At the HSE06 hybrid DFT level, a near-interface O vacancy with incorporated H in the HfO₂/Ge(001) stack (depth 0.4 Å into a-HfO₂ above interface 1, the upper Ge(001) face) (remark: one site in one model; the passivant doesn't stay bonded at the defect; includes a wider rearrangement of the stack; not checked against measurements) shows a hydrogen binding energy relative to the interstitial 1.4 Å inside amorphous HfO₂, with the Fermi level at the middle of the Ge band gap (positive if bound) of 0.13 eV and an Eb,H (positive if bound) w.r.t. interstitial H 1.4 Å into amorphous HfO₂ at EF = EC(Ge) of 0.13 eV.